[DFT (PBEsol)] Lu6IrTe2 (space group P-62m): volume per atom = 24.0 Å³ per atom
[HSE06+D3] Hf₂ZrSe₄Te₂ (space group Cm): volume per atom = 27.6 Å³ per atom
[vdW-DF3-opt2] AuHS (space group Aem2): volume per atom = 18.0 Å³ per atom
[r2SCAN meta-GGA] VPt₂Pd₆ (space group Fmmm): volume per atom = 14.7 Å³ per atom